* Ca$_2$YSe$_3$ (space group #164): MACE-MPA-0 (machine-learned potential) bulk modulus B 56 GPa
* BaSrCa2P2O (space group I4mm): MACE-MPA-0+D3(BJ) (machine-learned potential) bulk modulus B 60 GPa
* MnCo$_2$Si (space group #225), using the MnRh$_2$Si cell parameters: DFT-PBEsol bulk modulus B 87 GPa
* Zn$_2$HgTe$_3$ (space group #1): PET-OMat-S (machine-learned potential) bulk modulus B 37 GPa
* ZrHfSi (space group #139): DFT-r2SCAN bulk modulus B 131 GPa
* LaAuCu4 (space group F-43m): MACE-MPA-0 (machine-learned potential) bulk modulus B 92 GPa
* Ta$_2$SiC (space group #194): PET-MAD-S 1.6 (machine-learned potential) bulk modulus B 201 GPa
* WTiS$_4$ (space group #187): GFN1-xTB (tight binding) (remark: doubtful: it relaxed to a cell whose proportions differ from the given one's by over 8%) bulk modulus B 60 GPa
* Sr2SnF8 (space group C2/m): PET-MAD-S 1.6+D3(BJ) (machine-learned potential) bulk modulus B 61 GPa
* MnNi$_4$Ge$_6$ (space group #121): DFT-r2SCAN bulk modulus B 119 GPa
* In$_2$Al$_3$BN$_6$ (space group #146): PET-OMat-S (machine-learned potential) bulk modulus B 149 GPa
* LiZrCoSi (space group #216): DFT-HSE06 bulk modulus B 157 GPa
* MgGa$_2$Te$_4$ (space group #40): MACE-MPA-0 (machine-learned potential) bulk modulus B 26 GPa
* Sr$_3$Ga$_3$Ge$_2$NbO$_{14}$ (space group #150): MACE-MPA-0 (machine-learned potential) bulk modulus B 86 GPa
* NiSiP$_2$ (space group #115): MACE-MPA-0 (machine-learned potential) bulk modulus B 77 GPa
* Hf$_2$V$_3$Cu (space group #166): MACE-MPA-0 (machine-learned potential) bulk modulus B 122 GPa